Computed values

Crystal & Symmetry & Theory & Remark & Conduction-band effective mass [m₀] \\
\hline
monoclinic RhGaBr$_{6}$ & C2, no. 5 & rVV10 & doubtful & 2.14 \\
tetragonal AlB$_{4}$N$_{5}$ & I$\bar{4}$m2, no. 119 & GFN1-xTB (tight binding) & doubtful & 2.21 \\